DFT results

* C40 tantalum disilicide [P6422, hexagonal], -2.25% biaxial strain in the (11-20) plane: r2SCAN meta-GGA electronic density of states near the Fermi level (within about 0.2 eV) 0.294 states/eV per atom
* Sn2SbNbO6 [Pmm2, orthorhombic]: DFT-LDA electronic density of states near the Fermi level (within about 0.2 eV) 0.244 states/eV per atom
* PtPdGe2 [Pmn21, orthorhombic], -1% uniaxial strain along [100]: DFT (PBE) electronic density of states near the Fermi level (within about 0.2 eV) 0.274 states/eV per atom, strain-induced change in total energy 0.472 meV per atom, tension-positive uniaxial stress -0.911 GPa
* CrCoBr4 [Cmmm]: DFT (PBEsol) (remark: doubtful) electronic density of states near the Fermi level (within about 0.2 eV) 0.844 states/eV per atom